DFT results

We ran r2SCAN, against HSE06's band edges on a Hg-for-Al substitution (HgAl) in 2H-aluminium nitride and found that its donor transition level below the conduction band minimum is 4.80 eV, its acceptor transition level relative to the valence band maximum is 1.52 eV, its deepest defect transition level, from the nearer of the VBM and CBM is 1.52 eV, its defect emission peak energy is 3.65 eV and its classical carrier capture barrier ΔE<sub>b</sub> is 7.75 eV.
We ran r2SCAN on orthorhombic CrRuP (chromium ruthenium phosphide) in Pnma and found that its incompressibility is 189 GPa.
We ran r2SCAN on the (01-11) surface of Ti2W in P-3m1 and found that its surface energy σ is 2.31 J m-2.
We ran r2SCAN on cubic Ni<sub>3</sub>Sb (nickel antimonide) in Pm-3m and found that its G-modulus is 71 GPa and its modulus of elasticity in tension is 190 GPa.
When the (111) cubic Co<sub>21</sub>B<sub>6</sub>Sb<sub>2</sub> surface in Fm-3m is calculated with RPBE, the adsorption energy of atomic hydrogen at the GGA-RPBE level is -0.41 eV, the adsorption energy of atomic sulfur at the GGA-RPBE level is -1.613 eV and the ΔE_H* − ΔE_S* (RPBE) is 1.21 eV.
When a Mg interstitial (Mg<sub>i</sub>) in tetragonal MgBeSn<sub>2</sub>As<sub>4</sub> (magnesium beryllium tin arsenide) in I-4 is calculated with r2SCAN+rVV10, against HSE06's band edges, the donor transition level below the conduction band minimum is 0.30 eV and the deepest defect transition level, from the nearer of the VBM and CBM is 0.30 eV.
We ran r2SCAN on tetragonal Li-Ni-In compound Li<sub>2</sub>NiIn<sub>8</sub> in P4/mmm and found that its magnetic moment is 0.00 μB per atom.
When Sc5O2 in C2/c is calculated with r2SCAN, the ρ<sub>calc</sub> is 3.64 g/cm3, the E<sub>hull</sub> (compound itself excluded from the hull) is 47 meV atom⁻¹, the cohesive energy E<sub>c</sub> is 5.48 eV atom⁻¹ and the electronic DOS g(E<sub>F</sub>) is 0.17 per eV per atom.
When triclinic HfIr<sub>7</sub>N<sub>16</sub> (hafnium iridium nitride) in P1 is calculated with r2SCAN, the magnetic moment is 0.00 μB per atom.
When a neutral S vacancy defect (VS) in tetragonal ScIn<sub>3</sub>S<sub>6</sub> (scandium indium sulfide) in I4<sub>1</sub>/amd (at the S-rich extreme) is calculated with r2SCAN, the ΔE<sub>f</sub> is 2.11 eV.
When monoclinic TlBiP<sub>2</sub>S<sub>6</sub> in P2<sub>1</sub> is calculated with r2SCAN+rVV10, the ρ<sub>calc</sub> is 4.65 g/cm3, the E<sub>hull</sub> (compound itself excluded from the hull) is -17 meV atom⁻¹ and the cohesive energy E<sub>c</sub> is 3.48 eV atom⁻¹.
When the (101) surface of tetragonal RbVN<sub>2</sub> (rubidium vanadium nitride) in I-42d is calculated with r2SCAN+rVV10, the surface energy σ is 1.37 J m-2.
When monoclinic Bi<sub>4</sub>V<sub>2</sub>O<sub>11</sub> (bismuth vanadium oxide) in P2<sub>1</sub>/c is calculated with HSE06, the computed E<sub>g</sub>^dir is 3.57 eV.
We ran r2SCAN on cubic In<sub>4</sub>AsP<sub>3</sub> in P-43m and found that its G-modulus is 33 GPa and its modulus of elasticity in tension is 84 GPa.
Experiment gives Mg2GeO4 (Pnma) a density of 4.029 g/cm³ (olivine, single crystal, 298 K). When orthorhombic magnesium orthogermanate in Pnma is calculated with r2SCAN, the ρ<sub>calc</sub> is 4.05 g/cm3, the E<sub>hull</sub> (compound itself excluded from the hull) is 22 meV atom⁻¹ and the cohesive energy E<sub>c</sub> is 5.20 eV atom⁻¹.
When orthorhombic NiIn<sub>8</sub>Ga<sub>7</sub>Sb<sub>16</sub> (nickel indium gallium antimonide) in Fmm2 is calculated with r2SCAN+rVV10, the E<sub>form</sub> is -0.14 eV atom⁻¹.
We ran r2SCAN on Mn5PdS8 in C2/m and found that its cell volume per atom is 18.7 Å^3/atom.
When the (013) orthorhombic CaLa<sub>3</sub>O<sub>4</sub>Se<sub>3</sub> surface in Amm2 is calculated with r2SCAN (remark: on the second side of (013), next to La and O), the activation barrier E<sub>a</sub> for H<sub>2</sub>(ads) dissociation calculated with the r2SCAN functional is 0.57 eV, the E<sub>a</sub>(H<sub>2</sub>(g) dissociative adsorption, r2SCAN) is 0.504 eV, the energy of dissociatively adsorbed H<sub>2</sub> with adjacent fragments, using the r²SCAN functional is 0.13 eV and the energy of the H<sub>2</sub> dissociation transition state with the r2SCAN functional is 0.50 eV.
When the (021) monoclinic barium superoxide surface in C2/c is calculated with r2SCAN, the surface energy σ is 0.29 J m-2.
When rhombohedral Sc<sub>21</sub>N<sub>13</sub> (scandium nitride) in R3 (non-spin-polarized) is calculated with r2SCAN, the cell volume per atom is 14.7 Å^3/atom.
When the (111) orthorhombic Zr-Zn-Al compound Zr<sub>2</sub>Zn<sub>3</sub>Al surface in Pmm2 is calculated with r2SCAN, the surface energy σ is 1.63 J m-2.
We ran r2SCAN+U on triclinic MgV<sub>4</sub>O<sub>10</sub> (magnesium vanadium oxide) in P-1 and found that its ρ<sub>calc</sub> is 3.40 g/cm3 and its E<sub>hull</sub> (compound itself excluded from the hull) is 52 meV atom⁻¹.
When monoclinic Ag<sub>2</sub>PdPt<sub>3</sub>S<sub>8</sub> (silver palladium platinum sulfide) in P2/m (wavelength: 589) is calculated with HSE06, the real part of the complex refractive index at 589 nm from HSE06 bands is 3.84 and the double refraction at 589 nm calculated from HSE06 hybrid-functional bands is 0.384.
We ran r2SCAN+rVV10 on tetragonal AgZn<sub>2</sub>GaS<sub>4</sub> (silver zinc gallium sulfide) in I-42m and found that its magnetic moment is 0.00 μB per atom.